Calculated properties

Within PET-OMAD-S (machine-learned potential), monoclinic InGaS3 in C2/m, No. 12 (biaxially strained by +0.5% in the (001) plane) is found to have a strain energy of 0.434 meV/atom and an average in-plane stress (tensile positive) of 0.632 GPa. tetragonal RuNiGe2 in P4/mmm, No. 123 (biaxially strained by +1.5% in the (001) plane) was studied in SevenNet-0 (machine-learned potential), where its strain energy equals 1.563 meV/atom and its average in-plane stress (tensile positive) equals 1.109 GPa.